Simulation summary

[RPBE on r²SCAN geometries] TiC [Fm-3m], interstitial Be (remark: not checked against measurements): Be defect formation energy (reference: elemental bulk Be) = 2.26 eV